Simulation summary

- Mg₃La₃Pt₂Pd in P6̄2m, hexagonal, (101̄0) surface plane, t_film = 6.6 Å: HSE06 workfunction 2.70 eV
- Ag₇Cu in Cmmm, orthorhombic, (100) surface plane, t_film = 11.7 Å: r2SCAN workfunction 4.14 eV